First-principles data

At the HSE level, a-In-Zn-O (In:Zn = 2:1) containing an H_i defect (168-atom sample no. 4) (remark: a learned potential made the glass; the activation energy is too high, to judge by measurements) shows a long-range migration barrier from the deepest site (charge +1) of 1.21 eV.
According to DD-PBE0, interstitial H in amorphous InGaZnO4 (cooled at 270 K/ps) (168-atom sample no. 8) (remark: a learned potential made the glass; the activation energy is too high, to judge by measurements) has a long-range migration barrier from the deepest site (charge +1) of 0.99 eV.